First-principles data

Cu₂O doped to 10^15 cm⁻³ with sodium and grown at 675 °C with the anion chemical potential a fraction 0.95 of the way from the anion-poor to the anion-rich limit | HSE06 defect energies in mass-action equilibrium (remark: an upper limit) | log10 of the compensating charge density in e/cm³ 12
WS2, doped with 10^19 cm⁻³ Nb, grown at 900 °C with anion share 0.7 | VASP (PBEsol) (remark: an upper limit) | log10 of the compensating charge density in e/cm³ 12